DFT results

DFT (r2SCAN) predicts that K₂SICl₃Br₂ (Fmm2, No. 42) has a calculated E_gap of 1.45 eV.